With r²SCAN+rVV10, we obtain for the band of the Mo-O stretch of OH bonded to Mo (one mode per cell) at the reacting site before the step O-MoCl3(OH)* + H2O → O-MoCl2(OH)2* + HCl (earlier: MoCl5 binds at O-H and loses Cl as HCl, then H2O replaces the grafted group's Cl with OH, releasing HCl) on Q³ α-cristobalite SiO2(101) surface (4.9 SiOH nm⁻²) (in-plane cell area of 1.6 nm²) an avg. bond length (stretching bonds) of 1.857 Å and a longitudinal Cartesian force constant between the bonded atoms of 21.1 eV/Å².